Computed values

r2SCAN+D3(BJ) run on SnH3Br in Pmn2_1, no. 31 finished: D_calc = 3.534 g/cm3, average nearest-neighbor distance = 1.863 Å, a = 6.633 Å, cell parameter along the b axis = 6.030 Å, length of lattice vector c = 4.737 Å, mean first-shell distance ⟨R⟩ for the H site = 1.697 Å